{"compound": "LaPaPt2Ge2", "space_group": "P-3m1", "method": "DFT (r2SCAN)", "n(La 5d) per atom summed over filled states": 2.0, "centre of gravity of the occupied La 5d states with respect to the Fermi energy [eV]": -2.51, "n(La 4f) per atom summed over filled states": 0.2, "centre of gravity of the occupied La 4f states with respect to the Fermi energy [eV]": -1.59, "n(Pa 6d) per atom summed over filled states": 2.9, "centre of gravity of the occupied Pa 6d states with respect to the Fermi energy [eV]": -3.40}